DFT results

Formula  Space group  System  Theory  Computed bandgap energy [eV]  lab value
NbSeS4  C2/c  -  HSE06+D3(BJ)  0.00  -
Ca₂PbTe₃  P3̄m1, #164  -  DFT-PBEsol  1.50  -
Ba₂FO₃Y  P4/nmm, #129  -  DSH  6.56  -
P2Se3  P-3m1  on the lattice of As2Se3  r2SCAN+D3(BJ)  0.17  -
H₂TeZr  R3̄m, #166  -  DFT-HSE06  0.42  -
HP-Bi₂O₃  P31c, #159  -  r2SCAN0+SOC  3.70  Bi2O3 (cubic): band gap = 2.9 eV (300 K, approximate)
BaHfO₈Sb₂  C2/m, #12  -  DFT-HSE06  4.36  -
AsB₄Bi₃  I4̄2m, #121  -  DFT-HSE06  1.12  -